According to HSE06 hybrid DFT, the complex formed by a calcium atom occupying a hafnium lattice site and a fluorine atom occupying an oxygen lattice site in monoclinic HfO2 (space group P2_1/c) (lowest formation energy configuration for each q) (remark: not checked against measurements) has a relaxation volume (charge -1, Fermi level at the valence band top) of 7.6 Å³, a relaxation volume (charge -1, Fermi level at the conduction band bottom) of 7.5 Å³, a slope of the formation energy with tensile biaxial strain in the (001) plane (charge -1, Fermi level at the valence band top) of -152 meV/% and a slope of the formation energy with tensile strain under uniaxial stress along [100] (charge -1, Fermi level at the valence band top) of -90 meV/%.
At the DD-r2SCAN level, Y on Ca's site next to interstitial F in CaF2 (space group Fm-3m) (in its lowest form at each charge) (remark: not checked against measurements) shows a relaxation volume (charge +1, Fermi level at the valence band top) of 6.1 Å³ and a relaxation volume (charge +1, Fermi level at the conduction band bottom) of 17.5 Å³.
According to r2SCAN meta-GGA, the complex formed by a beryllium substitutional and a tin substitutional in diamond (C) (lowest formation energy configuration for each q) has a relaxation volume (charge -1, Fermi level at the valence band top) of 18.3 Å³, a relaxation volume (charge -1, Fermi level at the conduction band bottom) of 17.5 Å³, a slope of the formation energy with tensile biaxial strain in the (001) plane (charge -1, Fermi level at the valence band top) of -919 meV/%, a slope of the formation energy with tensile strain under uniaxial stress along [110] (charge -1, Fermi level at the valence band top, minimum over orientations) of -522 meV/% and a slope of the formation energy with tensile strain under uniaxial stress along [110] (charge -1, Fermi level at the valence band top, maximum over orientations) of -385 meV/%.
According to DD-r2SCAN, the complex formed by an arsenic atom occupying a silicon lattice site and a vanadium atom occupying a silicon lattice site in 4H-SiC (lowest formation energy configuration for each q) (remark: not checked against measurements) has a relaxation volume (charge 0) of 7.9 Å³, a slope of the formation energy with tensile biaxial strain in the (001) plane (charge 0) of -239 meV/%, a slope of the formation energy with tensile strain under uniaxial stress along [100] (charge 0, minimum over orientations) of -96 meV/% and a slope of the formation energy with tensile strain under uniaxial stress along [100] (charge 0, maximum over orientations) of -95 meV/%.